Calculated properties

Calculations on the step along [011] on the (100) surface of Co [Fm-3m] (stepped (5 -1 1) face without reconstruction, monolayer steps, 6.1 Å terrace width, 7-coordinate Co atom counting bonds up to 2.94 Å) with GGA-PBEsol yield an outward displacement from the bulk site (normal to the vicinal surface) of -0.10 Å, a mean change in its bond lengths from the bulk of -2.0 %, a centre of its occupied d states (relative to the Fermi level) of -2.03 eV and an atomic magnetic moment of 1.81 μB.